| Compound | Symmetry | Case | Functional | Remark | Co site-projected magnetic moment inside the PAW augmentation sphere, defect charge -4 [μB] |
|---|---|---|---|---|---|
| ZrO2 | P42/nmc | Co on the Zr site | DFT (r2SCAN) | a lower state may be missing; this charge state isn't settled | 1.50 |